Computed values

GW (G0W0@PBE) predicts that ZrSSe (P3m1, no. 156) (ε = +2.4% along [11-20], all other strain components zero) has a computed direct band gap of 1.854 eV.
optB88-vdW predicts that HfSSe (P3m1, no. 156) (ε = +4.5% along [0001], all other strain components zero) has a lowest ω_opt(Γ) (< 0 if imaginary) of 107.3 cm^-1.
MACE-MPA-0 (machine-learned potential) gives cadmium gallate spinel an average volume per atom of 11.9 Å³/atom.
PBE+D3(BJ) gives ordered GaSe0.5S0.5 (P-6m2, no. 187) a harmonic average of the effective mass of holes over crystal directions of 0.304 m₀.
PBE+D3(BJ) predicts that Al2AsP (P-6m2) has a mass per unit volume of 2.734 g/cm^3, a nearest-neighbor distance averaged over all atoms of 2.310 Å, a unit-cell parameter a of 4.001 Å, a unit cell dimension c of 7.003 Å and a mean bond length between the As site and its 3 nearest neighbours of 2.310 Å.
r²SCAN gives ScAl3C3 (P-6m2, no. 187) a mass per unit volume of 2.858 g/cm^3, a nearest-neighbor distance averaged over all atoms of 2.015 Å, a unit-cell parameter a of 3.425 Å, a unit cell dimension c of 9.262 Å and an Al-site bond distance averaged over the first neighbor shell of 2.030 Å.
PBE+U predicts that V3Mn3O8 (R-3m) has a maximum local spin moment of 4.570 μB.
GGA-PBEsol predicts that ScPb2TaO6 (Pmm2, no. 25) (+1% biaxial strain parallel to (001)) has a computed direct band gap of 2.510 eV.
r²SCAN gives VFeSb (F-43m, no. 216) an average volume per atom of 15.9 Å³/atom.
SevenNet-l3i5 (machine-learned potential) gives ordered CdS0.5Se0.5 (P63mc, no. 186) (same cell size and shape as Hg2SSe) (remark: without LO-TO splitting) a highest-frequency Γ mode without LO–TO splitting of 256 cm^-1.
PET-OMat-S (machine-learned potential) gives Ca2MnCoO6 (P4/mmm, no. 123) an average volume per atom of 10.9 Å³/atom.
GGA-PBE predicts that ordered In0.5Al0.25Ga0.25As (Pm, no. 6) has a shortest In nearest-neighbour distance of 2.636 Å and a longest In–neighbour distance in the first coordination sphere of 2.673 Å.
SCAN gives AuAg2CuIn12 (Pmm2, no. 25) (external pressure of 2 GPa) a computed Eg of 0.00 eV.
MACE-MPA-0 (machine-learned potential) predicts that La3Au3As4 (I-43d) has a K0 of 72 GPa.
GGA-PBEsol gives an ultrathin sheet of CrOI (remark: not the ground state) a nearest-neighbor distance averaged over all atoms of 2.195 Å, a distance between the outermost atomic planes of 5.641 Å, a unit-cell parameter a of 3.413 Å, a lattice parameter b of 3.848 Å and a mean bond length between the I site and its 2 nearest neighbours of 2.647 Å.
HSE predicts that an ultrathin sheet of ordered Hf0.5Ti0.5Se3 has a computed direct band gap of 0.684 eV.